Computed values

According to sX-LDA, TeAsI (P2_1/m) has a theoretical smallest direct gap of 1.044 eV and an energy relative to the P3m1 structure of -2.01 meV/atom.

According to HSE06, AuBiOSe (P4/nmm) (on the lattice of AgBiOSe) has a theoretical smallest direct gap of 0.875 eV.

According to LDA+U, MgSnSSe (P6_3mc) has a theoretical smallest direct gap of 1.639 eV.

According to HSE06@PBE, BaSrNH (Cm) (-2% biaxial strain in the (010) plane) has a theoretical smallest direct gap of 2.871 eV.

According to LDA, CClN (R3m) has a theoretical smallest direct gap of 5.617 eV.

At the HSE06+D3(BJ) level, C6Cl4O2 (P2_1/c) shows a theoretical smallest direct gap of 2.587 eV.

At the GW (G0W0@PBEsol) level, InGaAl8As4P6 (Pm) (+0.75% biaxial strain in the (001) plane) shows a theoretical smallest direct gap of 1.937 eV.

At the GW (G0W0@HSE06) level, C4H9PO4Se (Pc) shows a theoretical smallest direct gap of 7.287 eV.

According to r2SCAN, Be4Zn2Se5Te (P3m1) (+1% biaxial strain in the (0001) plane, other dimensions held) has a theoretical smallest direct gap of 2.376 eV.

At the SCAN+rVV10 level, Ca2ScNbO6 (Fm-3m) shows a theoretical smallest direct gap of 3.288 eV.

At the evGW0@r²SCAN level, CS14 (R-3m) shows a theoretical smallest direct gap of 4.828 eV.

According to r²SCAN0, RbKCu4Cl4I2 (Pm) (+4.5% biaxial strain in the (100) plane) has a theoretical smallest direct gap of 4.371 eV.

At the HSE06 level, Zn3SeTe2 (C222) (+0.75% biaxial strain in the (001) plane) shows a theoretical smallest direct gap of 1.119 eV, a hole mass (harmonic mean over directions) of 0.314 m_e, an energy relative to the unstrained cell of 0.673 meV/atom and a mean in-plane stress, positive in tension of 0.701 GPa.

At the optB86b-vdW level, C8H32N4O16P4 (I-4) (at 1 GPa) shows a theoretical smallest direct gap of 5.708 eV.

According to HSE06, PdHgF6 (R-3) has a theoretical smallest direct gap of 3.469 eV.

According to HISS, ordered Zr0.2Ti0.8S2 (P-3m1) has a theoretical smallest direct gap of 1.631 eV.